* MgO (magnesium oxide) [Fm$\bar{3}$m, #225], Nb$_\text{Mg}$, 12.5% Nb: AM05 total spin moment m$_s$ of the cell 2.999 Bohr magnetons, maximum local spin moment 2.200 Bohr magnetons
* BeZnS2 [I-42d], B substituting for Zn, 1 in 8: DFT-HSE06 (remark: doubtful) total spin moment m$_s$ of the cell 1 Bohr magnetons
* inverse spinel Fe$_2$NiO$_4$ [Imma, #74], Au$_\text{Ni}$, 1 in 4: optB88-vdW (remark: doubtful: the moment doesn't fit the electron count, so bands are partly filled on this k-mesh) total spin moment m$_s$ of the cell 39.34 Bohr magnetons, maximum local spin moment 3.795 Bohr magnetons
* Co-Cu-Al compound Co$_3$CuAl$_3$ [R3m, #160], Hg$_\text{Al}$ (next to 6 Al and 6 Co), 16.7% Hg: optPBE-vdW (remark: doubtful: the result may have an error that comes from the set-up or the analysis) total spin moment m$_s$ of the cell 6.93 Bohr magnetons
* Ga$_2$Te$_5$ (gallium telluride) [I4/m, #87], Mn$_\text{Te}$ (4-fold site), 1 in 20: r2SCAN+rVV10 total spin moment m$_s$ of the cell 5 Bohr magnetons, maximum local spin moment 4.635 Bohr magnetons
* beta-cristobalite SiO$_2$ [I$\bar{4}$2d, #122], Pd$_\text{Si}$, 1 in 16: AM05 total spin moment m$_s$ of the cell 2 Bohr magnetons, maximum local spin moment 0.714 Bohr magnetons
* β-TeO$_3$, Lu$_\text{Te}$, 25% Lu: DFT-r2SCAN total spin moment m$_s$ of the cell 3 Bohr magnetons, maximum local spin moment 0.468 Bohr magnetons
* GdBiO3 [Cm], neutral Gd vacancy, 30-atom cell: DFT-PBEsol total spin moment m$_s$ of the cell 34 Bohr magnetons, maximum local spin moment 6.840 Bohr magnetons
* double perovskite YBa$_2$SbO$_6$ [Fm$\bar{3}$m, #225], Er$_\text{Y}$, 1 in 4: DFT-r2SCAN total spin moment m$_s$ of the cell 3 Bohr magnetons, maximum local spin moment 2.885 Bohr magnetons
* Cu$_2$MoCl$_6$ (copper molybdenum chloride), V$_\text{Cu}^{0}$ in a sheet, 36-atom cell: r2SCAN+D3(BJ) total spin moment m$_s$ of the cell 7 Bohr magnetons, maximum local spin moment 1.918 Bohr magnetons
* Rb3FeO3 [C2/m], Cd substituting for Fe, 1 in 4: vdW-DF-cx total spin moment m$_s$ of the cell 4 Bohr magnetons, maximum local spin moment 3.623 Bohr magnetons
* NiKCsC$_4$N$_4$ [C2/c, #15], V$_\text{K}^{0}$, 44-atom cell: TM total spin moment m$_s$ of the cell 1 Bohr magnetons, maximum local spin moment 0.272 Bohr magnetons
* MgFe3C [R-3m], O substituting for C, 1 in 7: HSEsol total spin moment m$_s$ of the cell 54.5 Bohr magnetons, maximum local spin moment 2.725 Bohr magnetons
* Ba$_2$ZnN$_2$ (barium zinc nitride) [I4/mmm, #139], O$_\text{i}^{0}$, 25-atom cell: DFT-PBEsol total spin moment m$_s$ of the cell 1.901 Bohr magnetons, maximum local spin moment 0.183 Bohr magnetons
* Cd$_2$Mg$_2$Se$_3$Te [Cm, #8], Cu$_\text{Cd}$ (next to 4 Se), 1 in 8: DD-RSH-CAM total spin moment m$_s$ of the cell 1 Bohr magnetons, maximum local spin moment 0.876 Bohr magnetons
* GeSH$_2$ [Cm, #8], S$_\text{Ge}^{0}$, 36-atom cell: EV93 total spin moment m$_s$ of the cell 1.999 Bohr magnetons, maximum local spin moment 0.517 Bohr magnetons